Crystal	Case	Functional	Remark	Al 2p3/2 XPS peak position on a binding-energy scale zeroed at the adsorbate-free surface's vacuum level and calibrated with one measured line [eV]
clean (0001)-oriented α-Al2O3 surface	surface Al atom (bonded to 3 O, and to Cl of the adsorbate; 0.5 Å above the adsorbate-free surface's top heavy atom) beside the adsorbed product of the step HfCl4 → HfCl3* + Cl*, coverage 0.73 × 10¹⁴ cm⁻²	r2SCAN ΔSCF on r2SCAN+rVV10 geometries	its lab check passed, but had no case like this; its calibration, in a metal, may not carry over; the product may have lower forms	77.81